First-principles data

Ba_Ti in C15 TiCo2 (1 in 8) was studied in vdW-DF2, where its ΔE_sub equals 3.4 eV.

Within DFT-r2SCAN, the (100) surface of Rb2AgAuH6 (I4/mmm) (5.8 Å film) is found to have a calculated bandgap of 3.2 eV.

Within N12, YB6 (Pm-3m) is found to have an average DOS within approximately ±0.4 eV of the Fermi level of 0.123 states/eV per atom.

Co_Ru (next to 4 Al and 4 Ti) in Ti2Ru3IrAl2 (P4/mmm) (1 in 12) was studied in DFT-r2SCAN, where its cell length a equals 3.023 Å, its cell parameter along the c axis equals 12.06 Å, its average bond length at the dopant site (8 nearest neighbors) equals 2.589 Å and its volume change per atom equals -0.690 %.

Within PET-OMat-S (machine-learned potential), Y8Ge5Sn (I-4) is found to have an enthalpy of formation of -0.9 eV atom⁻¹.

The (100) surface of LaS2 (Pnma) (12.1 Å film) was studied in DFT-r2SCAN, where its E_surf equals 1.0 J/m2.

Neutral Zn_Cu in Ru2CuZn9 (P4/mmm) (48-atom cell) was studied in DFT-r2SCAN, where its avg. 1NN radial relaxation around the defect (+ outward, − inward) equals 0.027 Å and its displacement d_max of the most displaced host atom equals 0.030 Å.

Within DFT-r2SCAN, the (10-10) surface of Hf6Sb2As (P-62m) (12.9 Å film) is found to have a workfunction of 4.0 eV.